DFT-r2SCAN run on initially clean Cu(111) with 4.6 I atoms added per nm², recoil ejection of CuI from the surface, kick along the outward normal to the group CuI as a whole with ligands that it shared with its neighbours, which has 9 Cu-Cu and 2 I-Cu bonds to the surface and whose Cu lies 2.22 Å below the highest atom, 0.66 nm² cell at 0 K finished: mean copper-copper bond length to the surface before the kick = 2.52 Å, ⟨d(I-Cu)⟩ to the surface before the kick = 2.66 Å, Cu-I bond length within the group before the kick = 2.67 Å, initial net Bader charge of the group = -0.22 e, q_Bader of the kicked Cu (before the kick) = 0.07 e, mean Bader charge on the bonded Cu neighbors before the kick = 0.04 e